- Ga2AlN3 (space group I-4m2), -1.5% biaxial strain in the (110) plane: PBEsol on HSE06 bands + SOC electron mobility at 300 K (mean over directions) 1292 cm²/(V s), electron mobility at 300 K (in the strained plane, on average) 1290 cm²/(V s), electron mobility at 300 K (normal to the strained plane) 1296 cm²/(V s), hole mobility at 300 K (mean over directions) 100.9 cm²/(V s), hole mobility at 300 K (in the strained plane, on average) 109.7 cm²/(V s), hole mobility at 300 K (normal to the strained plane) 83.19 cm²/(V s)
- LuSc<sub>2</sub>S<sub>4</sub> (space group C2/m, monoclinic): WC density of states within about 0.4 eV of the Fermi level 0.313 states/eV per atom
- AgAlGeSe<sub>2</sub>S<sub>2</sub> (space group C2, monoclinic): MACE-MPA-0 (machine-learned potential) shear modulus (Hill average) 15.93 GPa, Young's modulus (Hill average) 41.22 GPa, highest zone-centre vibration of the computed cell 407.5 cm⁻¹, energy of mixing from AgAlGeSe4 and AgAlGeS4 in the I-4 structure 6.942 meV/atom, Poisson's ratio (Hill average) 0.294, longitudinal speed of sound in a polycrystal 3.618 km/s
- Cu2InScSe3S (space group P1): DFT-PBEsol volume 23 Å³/atom
- Hg3CdSe4 (space group R3m): DFT (r2SCAN) (remark: without LO-TO splitting) highest zone-center phonon frequency 183 cm-1
- Sn2TiSe4Te2 (space group C2/m), at 6 GPa: LDA (VWN) density of states within about 0.2 eV of the Fermi level 0.428 states/eV per atom
- ScZnAlO<sub>4</sub> (space group R3m, rhombohedral), +2.4% uniaxial strain along [0001]: DFT-PBEsol volume 11 Å³/atom
- AlGa<sub>3</sub>Sb<sub>2</sub>As<sub>2</sub> (space group P3m1, trigonal), at 4 GPa: r²SCANh calculated band gap 0.5 eV
- La4PAsSb2 (space group P2/m), +1% uniaxial strain along [001]: DFT (r2SCAN) lattice constant a 7.726 Å, lattice constant b 4.465 Å, lattice constant c 7.887 Å, density 5.855 g/cm³, mean distance to the nearest neighbour 3.135 Å, shortest distance from As to its first shell of neighbours 3.113 Å
- MgTl<sub>2</sub>Te<sub>4</sub> (space group R-3m, rhombohedral): r²SCAN+D3(BJ) formation energy -0.4 eV/atom
- Pd<sub>3</sub>Si<sub>2</sub> (space group R-3m, rhombohedral), -2.4% biaxial strain in the (0001) plane: hybrid DFT (HSE06) density of states within about 0.2 eV of the Fermi level 0.315 states/eV per atom, mean in-plane stress, positive in tension -6.770 GPa
- PdAgO<sub>2</sub> (space group P6<sub>3</sub>/mmc, hexagonal): r²SCAN+rVV10 density of states within about 0.2 eV of the Fermi level 0.729 states/eV per atom
- Nb<sub>2</sub>N (diniobium nitride) (space group P6<sub>3</sub>/mmc, hexagonal): TM density of states within about 0.2 eV of the Fermi level 0.539 states/eV per atom
- ScAu<sub>4</sub>Zn<sub>3</sub> (space group P4/mmm, tetragonal): AM05 volume 16 Å³/atom
- Ag5Al (space group P4/mmm), +0.75% uniaxial strain along [100]: EAM (force field) volume 17 Å³/atom
- Ti<sub>3</sub>Co<sub>2</sub>Ga<sub>3</sub> (space group P-62m, hexagonal): DFT (LDA) density of states within about 0.2 eV of the Fermi level 0.502 states/eV per atom
- CdMg4O5 (space group I-4m2), +4.5% shear strain between [001] and [100]: DFT (r2SCAN) energy relative to the unstrained cell 4.867 meV/atom, shear stress 2.755 GPa
- Mg<sub>2</sub>Pb<sub>3</sub>S<sub>3</sub>Se<sub>2</sub> (space group R-3m, rhombohedral), +2% biaxial strain in the (10-10) plane: rev-vdW-DF2 calculated smallest direct gap 0.938 eV
- CaInSiH (space group P3m1), on the lattice of CaInGeH: HISS (remark: without LO-TO splitting) highest zone-center phonon frequency 1184 cm-1
- Cd2Hg2Se3Te (space group Pm): PET-MAD-S 1.6 (machine-learned potential) bulk modulus 44 GPa
- Nb<sub>3</sub>CoAl<sub>3</sub>Ge<sub>2</sub> (space group P-62m, hexagonal): DFT (LDA) volume 15 Å³/atom
- Ca<sub>2</sub>AuMg (space group P4/mmm, tetragonal): DFT-PBEsol elastic Debye temperature 217.0 K
- Sc<sub>2</sub>HfC<sub>2</sub> (space group Immm, orthorhombic): hybrid DFT (HSE06) (remark: without LO-TO splitting) highest zone-center phonon frequency 646 cm-1
- NaTl2GaF6 (space group P-3m1): DFT (r2SCAN) (remark: without LO-TO splitting) highest zone-center phonon frequency 511 cm-1